Computed values

| Formula | Space group | Method | G-modulus [GPa] | Young's modulus [GPa] |
|---|---|---|---|---|
| LiGaGe | P63mc | r²SCAN+rVV10 | 49 | 117 |
| RuP₄ (ruthenium phosphide) | C2/c | DFT (PBE) | 103 | 251 |
| Rh-Pb compound RhPb₂ | I4/mcm | DFT (r2SCAN) | 34 | 90 |
| Nb₅Te₄ (niobium telluride) | I4/m | DFT (r2SCAN) | 41 | 105 |